{"formula": "Sr₂BN₂I", "sg": "P2₁/m, #11", "xc": "r²SCAN", "mean electron mass [m_e]": 0.37}
{"formula": "Sn₂ZnBeAs₄", "sg": "I4̄, #82", "xc": "r²SCAN", "elastic constant (C16) [GPa]": 0.1}